We ran r²SCAN on W2N3 (Cm, no. 8) and found that its net magnetic moment μ is 0.00 μB per atom.